{"compound": "(111) face of silicon with F at a coverage of 2.6 nm⁻² substituting for H in an original termination of one H per outermost atom", "system": "recoil ejection of SiF from the surface, COM kick to SiF along the outward normal, 3 Si-Si bonds to slab, group's Si at depth 1.62 Å from topmost atom, A_cell = 1.15 nm², T = 0 K", "method": "r2SCAN+rVV10 on r2SCAN geometries", "remark": "the same calculation in r2SCAN missed its lab check on differences between elements' cohesive energies", "frozen-geometry removal energy E_rem of neutral SiF [eV]": 6.45}